First-principles data

PBEsol gives Ca replacing Y (Ca_{Y}) in La₂YAlO₆ (R3̄) (1 in 4) (remark: doubtful) a net magnetic moment of the simulation cell (spin only) of 0.158 μ_B and a maximum local spin moment of 0.008 μ_B.